Simulation summary

With r2SCAN meta-GGA, we obtain for a cadmium atom occupying a silicon lattice site in 3C-SiC in F-43m (remark: the spin is unsure; this charge state isn't settled) a local moment on the Cd atom (charge +1, in its PAW sphere) of 0.21 μB.